Calculated properties

When a surface Ta atom (bonded to H and 3 N, and to C of the adsorbate; level with the adsorbate-free surface's top heavy atom) beside reacted HCOOH (split into CH2O (on Ta) and O (on Ta)) on bare θ-TaN(0001), ending in Ta (coverage 1.12 per nm²) is calculated with RPBE ΔSCF on r2SCAN+rVV10 geometries (remark: its lab check passed, but had no case like this; the surface is metastable, as it has a lower form; other products may be lower), the binding energy offset of the tantalum 4f7/2 photoemission peak from the substrate's own peak is -0.63 eV.